According to DFT (PBE), Ca2ReGeC (Pnma) has a density of 5.00 g/cc, an energy above the convex hull of competing phases of 415 meV per atom, a cohesion energy of 4.62 eV per atom and a total DOS at the Fermi energy of 0.28 per eV per atom. According to r2SCAN meta-GGA, NbTa2B6 (P6/mmm) has a density of 10.47 g/cc, a cohesion energy of 7.32 eV per atom and a total DOS at the Fermi energy of 0.31 per eV per atom. According to r2SCAN meta-GGA, NaLaMgSb2 (P3m1) has a density of 4.63 g/cc and a cohesion energy of 3.29 eV per atom. At the r2SCAN meta-GGA level, Cd2Hg3O4 (C2/m) shows a density of 9.84 g/cc, an energy above the convex hull of competing phases of 10 meV per atom and a cohesion energy of 2.40 eV per atom. According to r2SCAN meta-GGA, AgBaGe (R32) has a density of 6.37 g/cc, an energy above the convex hull of competing phases of 58 meV per atom, a cohesion energy of 3.38 eV per atom and a total DOS at the Fermi energy of 0.49 per eV per atom. According to r2SCAN meta-GGA, silicon triboride (SiB3) (Cmmm) has a density of 2.48 g/cc, a cohesion energy of 5.79 eV per atom and a total DOS at the Fermi energy of 0.037 per eV per atom. Experiment gives SiB3 (phase not stated) a density of 2.52 g/cm³ (orthorhombic). At the r2SCAN+U level, NiMn2B2O6 (Pnn2) shows a density of 4.33 g/cc and an energy above the convex hull of competing phases of 32 meV per atom. According to r2SCAN meta-GGA, Tl3Zr5 (I4/mcm) has a density of 9.64 g/cc, an energy above the convex hull of competing phases of -30 meV per atom, a cohesion energy of 4.53 eV per atom and a total DOS at the Fermi energy of 0.60 per eV per atom. According to r2SCAN+U, UCrO6 (I-4) has a density of 4.16 g/cc. At the PBE+U level, MnZnO2 (Pna2_1) shows a density of 4.81 g/cc. At the r2SCAN+rVV10 level, Sr(BrO3)2·H2O (C2/c) shows a density of 3.91 g/cc, an energy above the convex hull of competing phases of 68 meV per atom and a cohesion energy of 3.32 eV per atom. Experimentally, Sr(BrO3)2·H2O (C2/c) has a density of 3.773 g/cm³. At the r2SCAN meta-GGA level, gamma-tantalum oxynitride shows a density of 8.68 g/cc, an energy above the convex hull of competing phases of 42 meV per atom and a cohesion energy of 7.33 eV per atom. At the r2SCAN+rVV10 level, NaCl-type thallium iodide shows a density of 6.55 g/cc, an energy above the convex hull of competing phases of 20 meV per atom and a cohesion energy of 2.61 eV per atom. Experimentally, TlI (Cmcm) has a cohesive energy of 425 kJ/mol (heats of formation). Experimentally, TlI (yellow, Cmcm) has a density of 7.09 g/cm³. At the r2SCAN meta-GGA level, Mn3OC2N4 (R-3m) shows a density of 3.91 g/cc, an energy above the convex hull of competing phases of 25 meV per atom and a cohesion energy of 5.31 eV per atom. At the r2SCAN+U level, TiCrSiO5 (C2) shows a density of 3.82 g/cc and an energy above the convex hull of competing phases of 8 meV per atom. According to r2SCAN meta-GGA, Heusler AlTiPd2 (Fm-3m) has a density of 7.98 g/cc, an energy above the convex hull of competing phases of -37 meV per atom, a cohesion energy of 4.89 eV per atom and a total DOS at the Fermi energy of 0.82 per eV per atom. According to r2SCAN meta-GGA, Tm3LaS6 (P2_1/m) has a density of 6.00 g/cc and an energy above the convex hull of competing phases of -10 meV per atom. According to r2SCAN+rVV10, Zn4Te3S (P-43m) has a density of 5.45 g/cc, an energy above the convex hull of competing phases of 45 meV per atom and a cohesion energy of 2.76 eV per atom. At the r2SCAN+rVV10 level, YNBr (C2/m) shows a density of 4.76 g/cc and a cohesion energy of 5.32 eV per atom. At the r2SCAN meta-GGA level, cesium pyrosulfate (Cs2S2O7) (C2) shows a density of 3.20 g/cc, an energy above the convex hull of competing phases of 12 meV per atom and a cohesion energy of 4.27 eV per atom. According to r2SCAN+rVV10, vanadium phosphorus trisulfide (VPS3) (R-3) has a density of 3.08 g/cc, an energy above the convex hull of competing phases of -41 meV per atom and a cohesion energy of 4.33 eV per atom. According to r2SCAN meta-GGA, CIPSe (CuInP2Se6) (P31c) has a density of 4.69 g/cc and a cohesion energy of 3.13 eV per atom. According to r2SCAN meta-GGA, K2CoTe2 (Ibam) has a density of 3.73 g/cc, an energy above the convex hull of competing phases of -3 meV per atom and a cohesion energy of 3.01 eV per atom. At the r2SCAN meta-GGA level, PtBaF5 (P-1) shows a density of 6.47 g/cc and a cohesion energy of 4.42 eV per atom. At the r2SCAN meta-GGA level, Ruddlesden–Popper TiLaLiO4 shows a density of 4.98 g/cc, an energy above the convex hull of competing phases of 23 meV per atom and a cohesion energy of 6.39 eV per atom. At the r2SCAN meta-GGA level, Al3Zn3Li2 (F-43m) shows a density of 3.43 g/cc, a cohesion energy of 2.22 eV per atom and a total DOS at the Fermi energy of 0.35 per eV per atom. According to r2SCAN+rVV10, tetragonal β-bismuth oxide has a density of 9.25 g/cc, an energy above the convex hull of competing phases of 13 meV per atom and a cohesion energy of 4.06 eV per atom. When it is measured, the density is 9.14 g/cm³ (β, tetragonal). When Bi2O3 (P21/c) is measured, the cohesive energy is 3.5977 eV per atom (298 K, standard enthalpy of atomisation). According to r2SCAN+rVV10, HgTl2GeSe4 (I-42m) has a density of 7.66 g/cc, an energy above the convex hull of competing phases of -14 meV per atom and a cohesion energy of 2.94 eV per atom. When HgTl2GeSe4 (I-42m) is measured, the density is 7.716 g/cm³ (tetragonal, calculated from X-ray cell). According to r2SCAN+rVV10, LuCl3 (P63/m) (no spin) has a density of 4.84 g/cc and a cohesion energy of 4.71 eV per atom. Measurements on LuCl3 (C2/m) find a density of 3.98 g/cm³. According to DFT (PBE), La2MnFeO6 (R-3) has a density of 6.76 g/cc, an energy above the convex hull of competing phases of 2 meV per atom, a cohesion energy of 6.11 eV per atom and a total DOS at the Fermi energy of 0.32 per eV per atom. According to r2SCAN meta-GGA, CoNiAc2O6 (P4/mmm) has a density of 9.38 g/cc, an energy above the convex hull of competing phases of 22 meV per atom, a cohesion energy of 5.85 eV per atom and a total DOS at the Fermi energy of 0.24 per eV per atom. At the r2SCAN meta-GGA level, ReW3B4 (Pmm2) shows a density of 15.80 g/cc, an energy above the convex hull of competing phases of 87 meV per atom, a cohesion energy of 7.31 eV per atom and a total DOS at the Fermi energy of 0.39 per eV per atom.